DFT results

| crystal | space group | case | theory | remark | result |
|---|---|---|---|---|---|
| TaN | P-6m2 | Ag on N's site | r2SCAN meta-GGA | not checked against measurements; may not be converged with the cell's size | E_sol(Ag) vs. bulk Ag and N2 12.88 eV |
| Cu atom dissolved interstitially in amorphous Pd80Si20 | - | relaxed from the largest voids, site-averaged | RPBE on r2SCAN geometries | not checked against measurements; a learned potential made the glass | solution energy relative to bulk Cu 0.34 eV |